Simulation summary

O diffusion along the Σ5 (001) twist grain boundary in bcc Mo was studied in RPBE (remark: the same calculation in r2SCAN missed its lab check), where its interstitial O migration energy along [310] equals 0.88 eV and its interstitial O migration energy along [-130] equals 0.88 eV.

bcc W Σ9 (221)[1-10] symmetric tilt grain boundary, O diffusion was studied in RPBE (remark: the same calculation in r2SCAN missed its lab check), where its interstitial O migration energy along [1-10] equals 1.38 eV and its interstitial O migration energy along [11-4] equals 1.38 eV.